Simulation summary

LDA predicts that La2Ag2Zr3O10 in I4/mmm has a V/N of 13.7 Å^3/atom.
AM05 predicts that Ag2CuIn in I-4m2 has a V/N of 16.4 Å^3/atom.